ωB97X-D3(BJ) predicts that the transition state of the gas-phase oxidative addition TaHCp2 + N2H4 → TaH(NH2)2Cp2 (triplet path, step 2 of 2) has a length of the N-N bond cleaved in the reaction of 1.72 Å, a Mayer bond index of the scissile N–N bond of 0.58, a tantalum–nitrogen distance of the shorter bond formed during the reaction of 2.16 Å, a Mayer BO of the shorter Ta-N bond created by the reaction of 0.68, a Ta···N separation for the longer bond made in the reaction of 2.23 Å and a bond order from Mayer analysis of the longer Ta–N bond formed on going from reactants to products of 0.60.